Calculations on a Ga atom (bonded to 5 O; 2.87 Å from the defect) at interstitial H (charge +1; as a hydroxyl; nearest metals Ga at 2.4 Å, In at 2.6 Å, Ga at 2.7 Å, Ga at 2.9 Å and Ga at 3.0 Å) in amorphous In-Ga oxide (In:Ga = 1:5) with DFT-r2SCAN (remark: such values missed their lab check; a learned potential made the glass) yield a quadrupole coupling C_Q of ⁷¹Ga of 16.8 MHz and a field-gradient asymmetry η of 0.32.
With r2SCAN with semicore states, we obtain for a Ga atom (bonded to 4 O at 1.82 to 1.88 Å) (the lower in coupling of 2 such) in amorphous oxide of Ga and Zn in the atomic ratio 5:1 (defect-free, quenched sample 3) (remark: such values missed their lab check; a learned potential made the glass) a quadrupole coupling C_Q of ⁷¹Ga of -22.7 MHz.
Calculations on a Ga atom (with a share of the trapped electrons; neighbours O at 1.88, 1.95 and 1.98 Å; nearest metal Ga at 2.52 Å; 1.64 Å from the defect) at an O vacancy holding one H (charge -1; as H on metal; the missing O was bonded to 2 Ga and 1 Zn; nearest metals Ga at 1.5 Å, Ga at 1.6 Å, Zn at 2.0 Å, Ga at 3.5 Å and Zn at 3.5 Å) in a-InGaZnO (In:Ga:Zn = 1:3:2) with DFT-r2SCAN (remark: such values missed their lab check; a learned potential made the glass; metals trap two of the electrons, and in HSE06 such forms are almost never as stable as charge +1) yield a quadrupole coupling C_Q of ⁷¹Ga of -27.3 MHz and a field-gradient asymmetry η of 0.64.
With LAK on r2SCAN geometries, we obtain for a Ga atom (bonded to 4 O; to 5 O without the defect; 3.86 Å from the defect) at an O vacancy holding two H (charge +2; as one H on metal and a hydroxyl; the missing O was bonded to 3 Ga; nearest metals Ga at 1.9 Å, Ga at 2.3 Å, Ga at 2.5 Å, Ga at 2.7 Å and Ga at 2.9 Å) in amorphous Ga2O3 (remark: such values missed their lab check; a learned potential made the glass) a quadrupole coupling C_Q of ⁷¹Ga of 16.0 MHz.
Calculations on a Ga atom (bonded to 4 O; 3.86 Å from the defect) at an O vacancy with two H 3.4 and 5.8 Å away (charge +2; as one H on metal and a hydroxyl; the missing O was bonded to 2 Ga and 1 Zn; the metals nearest to the vacant site are Ga at 1.7 Å, Ga at 2.0 Å, Zn at 2.2 Å, Ga at 3.3 Å and Zn at 3.4 Å) in amorphous oxide of Ga and Zn in the atomic ratio 2:1 with DFT-r2SCAN (remark: such values missed their lab check; a learned potential made the glass; includes a lasting rearrangement of the glass) yield a quadrupole coupling C_Q of ⁷¹Ga of 22.1 MHz and a field-gradient asymmetry η of 0.55.
Calculations on a Ga atom (bonded to 5 O at 1.84 to 2.19 Å) in a-InGaZnO (In:Ga:Zn = 3:2:1) (defect-free, quenched sample 7) with r2SCAN with semicore states (remark: such values missed their lab check; a learned potential made the glass; the sign means little, as η is near 1) yield a quadrupole coupling C_Q of ⁷¹Ga of -19.1 MHz.
With HSE06 on r2SCAN geometries, we obtain for a Ga atom (bonded to 4 O; 3.00 Å from the defect) (the lower in coupling of 2 such) at interstitial H (charge -1; as a hydroxyl; nearest metals Zn at 2.2 Å, Zn at 2.4 Å, Ga at 2.5 Å, Ga at 3.0 Å and Ga at 3.0 Å) in amorphous oxide of Ga and Zn in the atomic ratio 1:1 (remark: such values missed their lab check; a learned potential made the glass; metals trap two of the electrons; includes a lasting rearrangement of the glass) a quadrupole coupling C_Q of ⁷¹Ga of 14.6 MHz.
With DFT-r2SCAN, we obtain for a Ga atom (bonded to 4 O; 3.53 Å from the defect) at an O vacancy holding one H (charge +1; as H on metal; the missing O was bonded to 2 In and 1 Ga; nearest metals Ga at 1.9 Å, In at 2.7 Å, Ga at 3.0 Å, Ga at 3.2 Å and In at 3.2 Å) in amorphous oxide of In and Ga in the atomic ratio 1:2 (remark: such values missed their lab check; a learned potential made the glass) a quadrupole coupling C_Q of ⁷¹Ga of 19.3 MHz and a field-gradient asymmetry η of 0.66.
With r2SCAN with semicore states, we obtain for a Ga atom (bonded to 4 O at 1.84 to 1.87 Å) in amorphous oxide of In and Ga in the atomic ratio 2:1 (defect-free, quenched sample 8) (remark: such values missed their lab check; a learned potential made the glass) a quadrupole coupling C_Q of ⁷¹Ga of -2.8 MHz.
Calculations on a Ga atom (bonded to 4 O at 1.82 to 1.89 Å) (the lower in coupling of 2 such) in amorphous In-Ga oxide (In:Ga = 3:1) (defect-free, quenched sample 6) with LAK on r2SCAN geometries (remark: such values missed their lab check; a learned potential made the glass) yield a quadrupole coupling C_Q of ⁷¹Ga of 13.4 MHz.
Calculations on a Ga atom (bonded to 4 O; 3.43 Å from the defect) at two interstitial H from a split H2 (charge 0; as one H on metal and a hydroxyl; the metals nearest to either H are Zn at 1.7 Å, Zn at 1.8 Å, Ga at 2.3 Å, Zn at 2.5 Å and In at 2.7 Å) in a-InGaZnO (In:Ga:Zn = 1:3:6) with DFT-r2SCAN (remark: such values missed their lab check; a learned potential made the glass; the sign means little, as η is near 1) yield a quadrupole coupling C_Q of ⁷¹Ga of -12.6 MHz and a field-gradient asymmetry η of 0.96.
With r2SCAN with semicore states, we obtain for a Ga atom (bonded to 5 O at 1.85 to 2.14 Å) in a-InGaZnO (In:Ga:Zn = 1:2:1) (defect-free, quenched sample 6) (remark: such values missed their lab check; a learned potential made the glass) a quadrupole coupling C_Q of ⁷¹Ga of 18.1 MHz.
Calculations on a Ga atom (bonded to 4 O; 3.68 Å from the defect) at an O vacancy holding one H (charge -1; as H on metal; the missing O was bonded to 1 Ga and 3 Zn; nearest metals Ga at 1.6 Å, Zn at 1.8 Å, Zn at 2.1 Å, Zn at 2.7 Å and Ga at 3.2 Å) in amorphous oxide of Ga and Zn in the atomic ratio 1:5 with DFT-r2SCAN (remark: such values missed their lab check; a learned potential made the glass; metals trap two of the electrons, and in HSE06 such forms are almost never as stable as charge +1) yield a quadrupole coupling C_Q of ⁷¹Ga of -11.3 MHz and a field-gradient asymmetry η of 0.40.
With LAK on r2SCAN geometries, we obtain for a Ga atom (bonded to 5 O at 1.86 to 1.99 Å) in amorphous oxide of In and Ga in the atomic ratio 1:1 (defect-free, quenched sample 6) (remark: such values missed their lab check; a learned potential made the glass) a quadrupole coupling C_Q of ⁷¹Ga of 23.0 MHz.
With r2SCAN with semicore states, we obtain for a Ga atom (bonded to 5 O at 1.83 to 2.10 Å) in amorphous In-Ga-Zn oxide (In:Ga:Zn = 2:3:1) (defect-free, quenched sample 8) (remark: such values missed their lab check; a learned potential made the glass) a quadrupole coupling C_Q of ⁷¹Ga of -28.1 MHz.
With LAK on r2SCAN geometries, we obtain for a Ga atom (bonded to 4 O; 3.70 Å from the defect) at an O vacancy holding one H (charge -1; as H on metal; the missing O was bonded to 1 Ga and 3 Zn; nearest metals Zn at 1.6 Å, Zn at 1.8 Å, Ga at 1.9 Å, Zn at 2.0 Å and In at 3.4 Å) in non-crystalline InGaZnO$_4$ (remark: such values missed their lab check; a learned potential made the glass; metals trap two of the electrons, and in HSE06 such forms are almost never as stable as charge +1) a quadrupole coupling C_Q of ⁷¹Ga of 9.5 MHz.